Ti(CH$_3$)Cl(ads) → Ti(CH$_3$)(ads) + Cl(ads) on TiN(100) with mixed N/Ti termination
functional: harmonic transition-state theory on RPBE//rev-vdW-DF2
lg(k$_{fwd}$/s⁻¹) at 200 °C: -3.4
lg(k$_{fwd}$/s⁻¹) at 300 °C: -0.6
lg(k$_{fwd}$/s⁻¹) at 400 °C: 1.3
log10 k$_b$ (s⁻¹ per site, unit coverages) at 300 °C: 11.7

gaseous RhCl
functional: PBE0-D3(BJ)
remark: spin-orbit coupling is treated only roughly
distance from the central Rh to the ligand Cl atom: 2.256 Å
IAO net atomic charge on the central rhodium atom: 0.54 e
net Bader charge on the Rh center: 0.55 e

surface reaction MoH$_2$(ads) + H(ads) → MoH(ads) + H$_2$(ads) on Si-terminated hexagonal MoSi$_2$(10$\bar{1}$1)
functional: rev-vdW-DF2
remark: the saddle is only one stage's, and another may be higher; DFT didn't follow the whole path
length of the breaking Mo-H bond in the transition state: 1.80 Å
H–H distance at the transition state (forming bond): 1.32 Å
abs(ν$_{imag}$) at the TS, rigid slab: 689 1/cm
net Bader charge on the adsorbate in the activated complex: -0.11 e
ZPE(TS) − ZPE(reactant state): -0.06 eV

otherwise H-saturated Si(111) surface, band of the Si-H stretch of SiH bonded to three Si (one mode per cell) at the reacting site after the step PH3(g) → PH2* + H* (at two neighbouring top atoms (bare Si and bare Si)), 1.2 nm² cell
functional: r²SCAN+rVV10
remark: not checked against measurements; this method's intensities are noisy on Si and Ge, and weak ones by twofold or more; the product may have lower forms
integrated IR absorption intensity per cell, polarised along the surface normal: 10 km/mol

Sr$_4$Ti$_3$O$_{10}$ member of the Ruddlesden-Popper homologous series, (001) film clamped to the lattice of SrMoO3, space group Aea2, the ideal Ruddlesden-Popper cell's axes a ≤ b
functional: PBEsol on r²SCAN+rVV10 geometries
remark: this method missed its lab check; its symmetry isn't settled
aa component of the electronic dielectric tensor: 5.46
ε$_∞$ along b: 5.46
ε$_∞$ along c: 5.47

gas-phase DEA channel AlH$_2$(OH) + e⁻ → AlH$_2$ + OH⁻
functional: B2GP-PLYP-D3(BJ)//ωB97X-D3(BJ)
remark: not checked against measurements
thermochemical onset at 0 K: 3.79 eV

the reaction HCOOH* → CHOH* + O* on Mo(321)
functional: rev-vdW-DF2
remark: this method missed its lab check
reaction barrier measured from the adsorbed reactant: 0.40 eV
E$_{TS}$ relative to the gas-phase reactant: -1.36 eV

Cl on O's site in amorphous Ga-Zn oxide (Ga:Zn = 1:1), at an O site originally bonded to Ga at 1.92 Å, Ga at 1.96 Å, Zn at 2.00 Å, Zn at 2.21 Å
functional: HSE06 (relaxed in HSE06)
remark: a learned potential made the glass; not checked against measurements; one site in one model
energy of reaction of ½Cl$_2$ with the oxygen vacancy of charge 0 to give a filled site of charge +1 (Fermi level at the bottom of the conduction band, negative if energetically favourable): -2.39 eV
energy of reaction of ½Cl$_2$ with the oxygen vacancy of charge +2 to give a filled site of charge +1 (Fermi level at the bottom of the conduction band, negative if energetically favourable): -3.29 eV